Simulation summary

Task: estimate the r2SCAN+rVV10 result for a surface W atom (bonded to 10 W, and to O of the adsorbate; level with the adsorbate-free surface's top heavy atom; one of 2 alike) beside the adsorbed product of the step OH* → O* + H* (earlier: OH is adsorbed alone) on W(110) (clean surface) (adsorption density 0.88 nm⁻²) (remark: the product may have lower forms).
Answer: minimum bond distance r<sub>min</sub>(W–W) 2.68 angstrom, longest W-W bond distance 3.17 angstrom and d(W–O_ads) 2.02 angstrom

Q: What does r2SCAN molecular dynamics give for the recoil ejection of NH from the surface of GaN (10-10) bearing one OH on every topmost Ga atom and one H on every topmost N atom (single trajectory, recoil energy 8.318 eV, whole NH group kicked along the outward surface normal, 3 N–Ga bonds to the surface, group's N atom 2.22 Å below the topmost atom, 0.99 nm² cell, 0 K)?
A: The NH center-of-mass kinetic energy along the surface normal at 108.05 fs is 0.30 eV, the NH center-of-mass kinetic energy along the surface normal at 131.03 fs is 0.49 eV, the NH center-of-mass kinetic energy along the surface normal at 149.52 fs is 0.54 eV, the NH center-of-mass kinetic energy along the surface normal at 168.84 fs is 0.53 eV and the NH center-of-mass kinetic energy along the surface normal at 187.89 fs is 0.52 eV.

Task: estimate the r²SCAN result for a near-interface Ga dangling bond (three As neighbours) with an extra F, HfO<sub>2</sub> on GaAs(110) (0.9 Å inside GaAs from interface 1, the top GaAs (110) surface capped by HfO<sub>2</sub>) (remark: one site in one model; shallow levels aren't counted; a lower structure may be missing; the passivant also bonds to other atoms).
Answer: stable charge state for E<sub>F</sub> from E<sub>V</sub> to E<sub>C</sub> in GaAs 0.00 e

Task: estimate the r²SCAN result for a beryllium interstitial in Ta<sub>5</sub>N<sub>6</sub> [P6<sub>3</sub>/mcm] (remark: not checked against measurements; the ideal crystal is unstable in this method).
Answer: solution energy of Be relative to bulk Be 1.10 eV